Within r2SCAN+rVV10, triclinic PdS₂Br₆ [P-1, no. 2] (remark: doubtful) is found to have a me* of 0.78 m_0.

Within r2SCAN+D3(BJ), triclinic C₁₆H₄Br₄N₄ [P-1, no. 2] (+2.4% biaxial strain in the (100) plane) (remark: doubtful) is found to have a me* of 2.64 m_0.

Within DFT-HSE06, delafossite CuGaO2 [R-3m] (-0.75% uniaxial strain along [11-20]) is found to have a me* of 0.46 m_0.

Within DFT-r2SCAN, tetragonal Mg₂OS [I-42d, no. 122] is found to have a me* of 0.29 m_0.

Within optB88-vdW, orthorhombic CaMgO₂ [Pmmn, no. 59] is found to have a me* of 0.36 m_0.

Within DFT-PBEsol, orthorhombic InB₃N₄ [Amm2, no. 38] (remark: doubtful: two programs disagree under PBEsol) is found to have a me* of 0.38 m_0.

Within r2SCAN-L, trigonal Pb₃Y₂MoO₉ [P-3m1, no. 164] is found to have a me* of 0.66 m_0.

Within mBEEF, monoclinic C₂₄H₁₄N₂O₂S₂ [P2₁/c, no. 14] (remark: doubtful) is found to have a me* of 5.20 m_0.

Within MGGAC, trigonal InAlPAs [P3m1, no. 156] (-1.5% uniaxial strain along [1-100]) is found to have a me* of 0.40 m_0.

monoclinic PbClI [C2/m, no. 12] was studied in vdW-DF2, where its me* equals 0.46 m_0.

Within DFT-r2SCAN, orthorhombic Sc₅Ga₃N₈ [C222, no. 21] (remark: doubtful) is found to have a me* of 0.42 m_0.

Within TM, monoclinic SnGeSTe [Pm, no. 6] is found to have a me* of 0.31 m_0.

Within GLLB-SC, trigonal NaLiZnTe₂ [P3m1, no. 156] is found to have a me* of 0.14 m_0.

Within DFT-r2SCAN, Cs3NbSe2Te2 [Fmm2] is found to have a me* of 1.03 m_0.

Within TASK, rhombohedral CdGeO₃ [R-3c, no. 167] is found to have a me* of 0.25 m_0.

trigonal Ca₂AsI [P3m1, no. 156] was studied in PBEsol+D3(BJ)+SOC, where its me* equals 0.74 m_0.

Within r2SCAN+D3(BJ), monoclinic W₃Se₃S₂Te [Cm, no. 8] (+6.75% shear strain between [100] and [010]) is found to have a me* of 0.64 m_0.

Within PBEsol+U, cubic perovskite NaNbO₃ (remark: doubtful) is found to have a me* of 0.38 m_0.

Within DFT-PBEsol, rhombohedral Al₇Sb₅As₂ [R3m, no. 160] (+2% biaxial strain in the (0001) plane) is found to have a me* of 0.18 m_0.

orthorhombic Zn₂OS [Pmmn, no. 59] was studied in DFT-PBEsol, where its me* equals 0.21 m_0.

monoclinic Cd₂HgBeTe₄ [Cm, no. 8] was studied in DFT-r2SCAN, where its me* equals 0.09 m_0.

CaTl2Se2O8 [R-3m] was studied in r2SCAN+rVV10, where its me* equals 0.63 m_0.

ZrO2 [P42/nmc] (+2.25% shear strain between [001] and [110]) was studied in DFT-HSE06, where its me* equals 0.79 m_0.

cubic PbIn₂O₄ [Fd-3m, no. 227] was studied in BEEF-vdW, where its me* equals 6.54 m_0.

Within DFT-PBEsol, SrHOI [P63mc] is found to have a me* of 0.32 m_0.

Within r2SCAN+D3(BJ), rhombohedral ScHI₂ [R3m, no. 160] (+4.5% shear strain between [1-100] and [0001]) (remark: doubtful) is found to have a me* of 1.09 m_0.

monoclinic Ga₇P₂As₃Sb₂ [Cm, no. 8] was studied in r2SCAN+rVV10, where its me* equals 0.06 m_0.

Within mTASK, triclinic C₅H₁₂Cl₂N₄OZn [P-1, no. 2] (at 3 GPa) is found to have a me* of 3.78 m_0.

tetragonal Al₅As₄P [I-4, no. 82] was studied in DFT-r2SCAN (remark: doubtful), where its me* equals 0.32 m_0.

Within DFT-r2SCAN, orthorhombic Na₂TlInBr₄ [Imma, no. 74] is found to have a me* of 0.51 m_0.

Cs2MgZnP2 [P-4m2] was studied in HLE17, where its me* equals 0.28 m_0.

Within r2SCAN+rVV10, cubic YRhZn₄ [F-43m, no. 216] is found to have a me* of 0.75 m_0.